Simulation summary

We ran rVV10 on PtTiS2Te2 in P3m1, no. 156 and found that its mass per unit volume is 6.513 g cm⁻³, its mean nearest-neighbour distance is 2.615 Å, its a-axis length is 3.737 Å, its unit cell dimension c is 11.85 Å and its average Ti-site bond length (6 nearest neighbors) is 2.528 Å.
We ran GGA-PBEsol on Zn4HgTeS4 in P1, no. 1 and found that its mass per unit volume is 5.470 g cm⁻³, its mean nearest-neighbour distance is 2.374 Å, its a-axis length is 5.600 Å, its b-axis lattice constant is 6.803 Å, its unit cell dimension c is 6.847 Å and its average distance from S to its 4 nearest neighbors is 2.378 Å.